Calculated properties

formula; symmetry; case; method; slab thickness between the outermost nuclei [Å]; minimum interatomic distance [Å]
δ-H4NBr; -; (110) face, 5.6 Å film; r²SCAN; 4.181; 1.018
MoPH; P-6m2; (11-20) surface, 6.1 Å film; GGA-PBE; 4.743; 1.801